First-principles data

VP5O15 [P21/m]; r²SCAN+rVV10; number of electrons in occupied 3d states per V atom 2.9; normalized first moment of the occupied V 3d projected density of states about E_F -4.03 eV; number of electrons in occupied 3p states per P atom 1.0; normalized first moment of the occupied P 3p projected density of states about E_F -6.48 eV; number of electrons in occupied 2p states per O atom 4.8; normalized first moment of the occupied O 2p projected density of states about E_F -4.09 eV
C21H14ClNO [P-1]; DFT-HSE06; computed bandgap 3.4 eV
TlMnCrI6 [P312]; r²SCAN+U+rVV10; net magnetic moment μ 0.9 Bohr magnetons per atom
Ca8Co3O28Si8Zn [P-4]; r²SCAN+U shifted to the HSE06 gap; energy at which direct absorption first reaches 1 per micrometre 5.10 eV; computed absorption onset relative to the band gap 0.66 eV; energy at which direct absorption first reaches 10 per micrometre 6.25 eV; direct absorption coefficient at 589 nm 0.00 per μm; photovoltaic efficiency limit of a 0.5 μm film from direct optical transitions 0.0 %
Ag-Zn-Al compound Ag4Zn2Al [Cmmm]; DFT-r2SCAN; mean atoms-in-molecules (AIM) basin volume for Ag 20.1 Å^3; mean atoms-in-molecules (AIM) basin volume for Zn 13.8 Å^3; mean atoms-in-molecules (AIM) basin volume for Al 11.0 Å^3
zirconium tin fluoride (ZrSn3F10) [Cmcm]; DFT-r2SCAN; energy offset between the first and second valence bands 0.03 eV
La3Pt7Si4 [C2/m]; DFT-r2SCAN; mean atoms-in-molecules (AIM) basin volume for La 18.9 Å^3; mean atoms-in-molecules (AIM) basin volume for Pt 21.6 Å^3; mean atoms-in-molecules (AIM) basin volume for Si 12.8 Å^3
Mo2TeSeS2 [P3m1]; r²SCAN+rVV10; G 34.4 GPa; elastic modulus 84.7 GPa; ν 0.23; volumetric mass density 6.27 g cm⁻³; inverse volume compressibility 40.1 GPa; universal anisotropic index 3.8
CrO2F2 [P21/c]; r²SCAN+rVV10 shifted to the HSE06 gap; energy at which direct absorption first reaches 1 per micrometre 4.25 eV; computed absorption onset relative to the band gap 0.03 eV; energy at which direct absorption first reaches 10 per micrometre 4.40 eV; direct absorption coefficient at 589 nm 0.00 per μm; photovoltaic efficiency limit of a 0.5 μm film from direct optical transitions 0.0 %
cesium thallium cadmium fluoride (Cs2Tl2CdF6) [C2/m]; DFT-r2SCAN; CB effective mass m_e* at 16° from the a* direction 0.60 m_0; electron effective mass along the b axis 0.88 m_0; electron effective mass at 16° from the c axis 1.4 m_0
cesium sodium manganese chloride (CsNaMnCl4) [P21/m]; r²SCAN+U+rVV10 shifted to the HSE06 gap; RI (long-wavelength limit) 1.64; high-frequency dielectric constant ε_∞ 2.69; real part of the complex refractive index at 589 nm 1.66; static electronic birefringence 0.022; 589 nm birefringence 0.024; V_d 43
Ti-Nb-Pd compound Ti2NbPd9 [P4/mmm]; DFT-r2SCAN; E_form -0.5 eV atom⁻¹
C12H32Au2Cl8N2O6 [P-1]; DFT-r2SCAN; r2SCAN band gap before spin-orbit correction 1.48 eV
cerium neodymium nitride (CeNdN2) [R-3m]; DFT-r2SCAN; plasma frequency 2.38 eV; root-mean-square Fermi velocity 2.60 ×10⁵ m/s; electrical resistivity times electron MFP 26.5 ×10⁻¹⁶ Ω m²; min. plasma freq. 1.89 eV; maximum plasma energy ħω_p 2.59 eV; ρλ product along the best axis 22.7 ×10⁻¹⁶ Ω m²
Ag2Au8In3 [C2/m]; DFT-r2SCAN; unscreened free-carrier plasma energy ħω_p 6.86 eV; minimum unscreened plasma energy over polarizations 6.29 eV; quasi-static Q_LSPR (−ε_1/ε_2) at 633 nm 1.5; solar absorptance α_s (opaque) 21 %; T_vis of a 10 nm film 32 %; width of the energy range where the principal components of Re ε differ in sign 0.00 eV
Ti-Zn compound Ti5Zn3 [P4/mmm]; DFT-r2SCAN; average partial charge on zinc by Bader partitioning -1.11 e